Calculations on antimony cluster (n = 3) on a bare ZrN(100) substrate (before reaction with the surface) with DFT (PBEsol) (remark: the same calculation in r2SCAN+rVV10 missed its lab check; the program warned about an electronic state) yield an energy of the heaped or upright form less the flat-lying form of 1.16 eV.
With r2SCAN+rVV10, we obtain for Re3 cluster adsorbed on the clean (-111) surface of monoclinic HfO<sub>2</sub> (before reaction with the surface) (remark: this method missed its lab check; rests on an intact structure that is metastable against reacting with the surface; the flat form isn't level) an energy of the heaped or upright form less the flat-lying form of 0.21 eV.